Calculated properties

thermal ALD of MoSi2 on Si-terminated hexagonal MoSi2(10-11) from MoH2Cp2, then SiHCl3, then H2, doses: 10 Pa for 2 s then 100 Pa for 10 s then 100 Pa for 10 s, with 5 s purges by a mean-field microkinetic model on rev-vdW-DF2 (worse than guessing on published processes) (remark: this model missed its lab check; growth from the precursor alone may be false; the model has no sink for the precursor's carbon, so any that stays limits growth; some by-products' volatility is assumed; self-limited growth, with solid C favoured) → net number of Mo atoms deposited per unit area per cycle at 400 °C 0.23 atoms/nm², net number of Si atoms deposited per unit area per cycle at 400 °C 0.41 atoms/nm²
the reaction Ir(C2H4)2(acac)(g) → Ir(s) + 13/4 C2H4(g) + 2 CO(g) + 1/2 CH4(g), acac: acetylacetonate by CCSD(T) with measured sublimation enthalpies → enthalpy change of the reaction at 298 K 1.63 eV
clean Mo(110), C atom (bonded to 2 H and 2 C; one of 2 alike) of intact adsorbed (benzene)(1,3-cyclohexadiene)ruthenium, coverage 0.89 per nm² by RPBE ΔSCF on r2SCAN+rVV10 geometries (remark: not checked against measurements; partly dissociated, with a bond stretched by over 18%) → core-level C 1s binding-energy shift (relative to C bonded to 2 H and 2 C in gaseous Ru(C6H6)(chd), after adding the adsorbate-free surface's work function) -0.30 eV
SiH₂I₂* scission to SiH₂I* + I* on Si-terminated RhSi (011) (MnP structure type, axis convention b < a < c) precovered by 10.1 F nm⁻², 1.58 nm² cell by harmonic transition-state theory on RPBE//rev-vdW-DF2 (remark: the layer has a lower arrangement that the search missed; the barrier may be too high, as the path starts above the reactants' lowest state; the surface itself rearranges; counts from the reactant's rearranged layer; the top may be too high, as its layer is in a higher form than the reactant's; may include a further rebuilding of the surface) → log10 of the reactive sticking probability at 300 °C, assuming no blocking by the layer -41.0
Ga(CH3)3* on clean GaP(110), coverage 0.80 per nm², reacted: split into GaC2H6 (on P) and CH3 (on Ga), 1 Ga-C bond opened by RPBE-D3//r2SCAN+rVV10 (remark: the same calculation in r2SCAN+rVV10 missed its lab check; other products may be lower) → ΔE_ads, reactive, from the gas phase (exothermic < 0) -1.32 eV
H-covered Ge(111) with one adatom bound to each topmost Ge, etch step (*Ge)GeH(OH)2 + H2O(g) → *GeH + GeH(OH)3(g) (H2O breaking the last Ge-Ge back bond), 1.25 nm² cell by RPBE//r2SCAN+rVV10 (remark: not checked against measurements) → adsorption energy E_ads before reaction (negative = exothermic) -0.15 eV, reaction energy from separated reactants to separated products 0.00 eV, energy of the adsorbed products relative to the separated reactants 0.17 eV, desorption energy of the gas-phase product -0.16 eV
(Ca, Ge)-codoped w-GaN with Ca on 4.17% and Ge on 4.17% of cation sites, stress-free, one quasi-random Ga44Ca2Ge2N48 cell by r2SCAN+rVV10 (remark: not checked against measurements) → a lattice parameter 3.198 Å, c-axis lattice parameter 5.199 Å
an N vacancy with added H near the interface of Si3N4 on the polar faces of GaN, 1.4 Å into the GaN from interface 1, the Ga face, (0001), of GaN against Si3N4 by HSE06 (remark: one site in one model; the passivant doesn't stay bonded at the defect; its depth differs with its charge) → net magnetic moment (spin only) in charge state +4 0.00 μ_B, nearest-neighbour distance of the H atom (H–N), q = +4 1.029 Å, IAO charge of the H atom, charge state +4 0.32 e
diffusion of the pair of substitutional Mo and a vacancy on Ni sites along the Σ5 (310)[001] symmetric tilt grain boundary in CsCl-type NiAl by RPBE (remark: not checked against measurements; a lower path may exist) → diffusion barrier along [001] 2.12 eV
rhombohedral LaAlO3 [R-3c], Cu on Al's site, charge +2 by r2SCAN (remark: the ground state's spin is unsure) → O Bader charge averaged over 6 atoms located 1.9 Å from the center of the defect -1.25 e, La Bader charge averaged over 8 atoms located 3.3 Å from the center of the defect 2.17 e, Bader partial charge q on one aluminum atom lying 3.8 Å from the defect center 2.52 e, Bader partial charge q on one aluminum atom lying 3.9 Å from the defect center 2.52 e, O Bader charge averaged over 2 atoms located 4.3 Å from the center of the defect -1.52 e
a-InGaZnO (In:Ga:Zn = 1:1:2), Zn atom (bonded to 4 O; 3.51 Å from the defect) at an O vacancy (charge 0; the missing O was bonded to 2 Ga and 1 Zn; nearest metals Ga at 1.5 Å, Ga at 1.7 Å, Zn at 2.0 Å, Zn at 3.5 Å and Ga at 3.6 Å) by LAK on r2SCAN geometries (remark: such values missed their lab check; a learned potential made the glass) → ⁶⁷Zn C_Q -12.2 MHz
exchange reaction SiH₃OCH₃(g) + AlH₃(g) → SiH₄(g) + AlH₂(CH₃O)(g) by ωB97M-V//ωB97X-D3(BJ) (remark: not checked against measurements) → H(products) − H(reactants) at 298 K -53.3 kJ mol⁻¹, free enthalpy of reaction Δ_rG at 100 °C and 1 bar -51.9 kJ mol⁻¹, free enthalpy of reaction Δ_rG at 200 °C and 1 bar -51.7 kJ mol⁻¹, free enthalpy of reaction Δ_rG at 300 °C and 1 bar -51.4 kJ mol⁻¹, free enthalpy of reaction Δ_rG at 400 °C and 1 bar -51.2 kJ mol⁻¹
wurtzite GaN, calcium-silicon pair (Ca_{Ga}–Si_{Ga}), charge +1, spin 1/2, about C1 symmetry, nucleus: Ga with 4 N at 1.92 to 1.96 Å, 1.96 Å from the atom with the most spin by PBEsol on HSE06 geometries (remark: the isotropic part lacks core polarization) → gallium-69 contact hyperfine constant -57.1 MHz, b(⁶⁹Ga) (axial hf term, A∥ = a + 2b) 2.50 MHz
amorphous oxide of In and Zn in the atomic ratio 1:5, O atom (bonded to 4 Zn; 3.33 Å from the defect) at an O vacancy with one H 2.7 Å away (charge -1; as H on metal; the missing O was bonded to 4 Zn; the metals nearest to the vacant site are Zn at 1.6 Å, Zn at 1.7 Å, Zn at 1.7 Å, Zn at 2.8 Å and Zn at 3.1 Å) by r2SCAN (remark: not checked against measurements; a learned potential made the glass; metals trap two of the electrons, and in HSE06 such forms are almost never as stable as charge +1; without the cell's charged background, about 0.2 eV higher per unit of positive charge; with the core hole its sign may differ) → initial-state O 1s core-level shift (CLS) from the mean O binding energy in the defect-free film 0.11 eV, initial-state ΔBE(O 1s) vs. the same atom without the defect -0.10 eV
exchange reaction WO(C₂H₅)F₃(g) + Zn(C₂H₅)₂(g) → WO(C₂H₅)₂F₂(g) + Zn(C₂H₅)F(g) by ωB97X-D3(BJ) → r_W–C (new bond in product 1) 2.13 Å, Mayer bond order of the new W-C bond in the first product 0.94, Hirshfeld atomic charge of tungsten in product 1 0.82 e, length of the newly formed Zn–F bond in the second product 1.76 Å, Zn–F Mayer bond order in the second product (new bond) 0.79, net charge on Zn in the second product from Hirshfeld population analysis 0.56 e
amorphous phase of GeSe₂, one CO molecule, at one cell's bottleneck, centred 2.44 Å from the nearest atom of the undisturbed glass, closest contact C to Se 2.56 Å, at the transition state by r2SCAN+rVV10 (remark: a learned potential made the glass; a lower path may be missing) → largest harmonic wavenumber of the guest species with the host immobilized 2030 1/cm, 2nd highest harmonic normal-mode frequency of the gas species with the glass network fixed 330 1/cm, 3rd highest harmonic vibrational wavenumber of the guest in the rigid glass 200 1/cm, 4th highest harmonic eigenfrequency of the guest with the glass immobilised 190 1/cm, 5th highest harmonic eigenfrequency of the guest with the glass immobilised 160 1/cm
AlH(CH₃) on Al/Rh-terminated RhAl(110) at an initial Al adatom coverage of 15.8 × 10¹⁴ cm⁻², 1.01 nm² cell by r2SCAN+rVV10//rev-vdW-DF2 (remark: the same calculation in rev-vdW-DF2 missed its lab check on clean surfaces; the surface itself rearranges; an adsorbed state may be short-lived; a bond is so stretched that an adsorbate may be little more than its pieces; the clean surface was searched harder than the layer) → shift in adsorption energy vs. the clean surface (positive if weaker) 1.80 eV
amorphous In-Ga oxide (In:Ga = 1:1), O atom (bonded to 2 In and 1 Ga at 1.86 to 2.20 Å), defect-free, quenched sample 7 by r2SCAN with semicore states (remark: such values missed their lab check; a learned potential made the glass) → ¹⁷O quadrupolar coupling constant C_Q 5.39 MHz
Ge₄Se₃S [No. 2], rhenium substitutional on germanium (Re_{Ge}), an ordered alloy, on the 2i site with 1 S + 2 Se neighbours at a mean 2.53 Å by r2SCAN+rVV10 with HSE06 band edges → zero-phonon line for electron capture in charge state 0 0.93 eV, structural relaxation energy after a defect of charge 0 captures an electron 0.20 eV, average phonon energy for electron capture in charge state 0 20 meV, lower bound on the HR factor for electron capture at charge 0 10.2, classical barrier for nonradiative electron capture in the 0 charge state 0.63 eV, emission FWHM at 300 K for electron capture in charge state 0 0.25 eV
amorphous La₂O₃ with one added Bi atom, charge +1, Fermi level at mid-gap, mean over cells' lowest sites by DD-PBE0 on r2SCAN geometries (remark: not checked against measurements; a learned potential made the glass; the glass settled further in some cells; this method may prefer other sites) → solution energy (atomic Bi reference) -2.27 eV
(101) face of α-cristobalite (SiO₂) bearing 4.9 NH₂ per square nanometre, reaction N-H* + SiH(NMe2)3 → N-SiH(NMe2)2* + HNMe2 (first ligand exchange), 1.63 nm² cell by HSE06-D3(BJ)//r2SCAN+rVV10 (remark: the surface is metastable, as it has a lower form) → computed band gap of the thin slab before the reaction step (surface states included) 6.01 eV, top of the slab's occupied states referenced to vacuum before the step -6.71 eV, vacuum-aligned lowest empty level of the slab before the surface reaction -0.71 eV, computed energy gap of the thin slab including surface states at the reaction's saddle point 4.52 eV, computed thin-slab band gap including surface states after the reaction and removal of any gaseous product 4.94 eV, highest occupied level of the slab relative to the vacuum level after the reaction and removal of any gaseous product -5.65 eV
the aqueous equilibrium [Mn(C6H5O7)(H2O)4]⁻ + H2O ⇌ [Mn(C6H5O7)(OH)(H2O)4]²⁻ + H⁺, ligand, in any protonation state: citrate by ωB97M-V/C-PCM//B3LYP-D4 with no outer waters and a literature proton hydration energy (remark: the same calculation in ωB97M-V/SMD missed its lab check) → ionisation constant pKa at 25 °C 16.7
the aqueous cleavage of the Ga-O bond of Ga(OH)2(H2O)-OGa(OH)2(H2O) (a cluster model of Ga2O3) by NH2OH (by its O), 3 further explicit waters, etchant at 1 mol/L, a path on which the metal first binds the new group by ωB97M-V/SMD//B3LYP-D4 (remark: this method missed its lab check; includes the metal's uptake of water; the metal may hold too few waters; forms with a further bridge, which can be much lower, were left out) → relative Gibbs energy of TS1 (Ga-O bond forming and H transfer, 25 °C, separated reactants taken as zero) 10.1 kJ mol⁻¹, Gibbs energy with respect to the infinitely separated reactants of the intermediate with the bond intact and a new group other than water coordinated to the metal at 25 °C -15.3 kJ mol⁻¹, Gibbs free energy of TS2 (Ga–O bond cleavage) relative to the separated reactants at 25 °C 14.6 kJ mol⁻¹
hydroxylated rutile SnO₂(110) with 4.7 terminal OH and 4.7 bridging OH per nm², reaction O-SnCl3* + H2O → O-SnCl2(OH)* + HCl (co-reactant's ligand exchange; following O-H* + SnCl4 → O-SnCl3* + HCl; the grafted Sn is bonded to one O and one OH of the surface), 1.29 nm² cell by transition-state theory on ωB97M-V//r2SCAN+rVV10 (remark: r2SCAN+rVV10 missed its lab check on barriers; sensitive to the slab's thickness; the products lie above the transition state) → base-10 logarithm of the per-site rate (s⁻¹, per free site) of barrier crossing from the gas at 1 Torr and 100 °C -3.8, base-10 logarithm of the per-site rate (s⁻¹, per free site) of barrier crossing from the gas at 1 Torr and 200 °C -2.7, base-10 logarithm of the per-site rate (s⁻¹, per free site) of barrier crossing from the gas at 1 Torr and 300 °C -1.9, base-10 logarithm of the per-site rate (s⁻¹, per free site) of barrier crossing from the gas at 1 Torr and 400 °C -1.3, log10 of the rate constant in s⁻¹ from the adsorbed state at 100 °C -0.5, log10 of the rate constant in s⁻¹ from the adsorbed state at 200 °C 2.3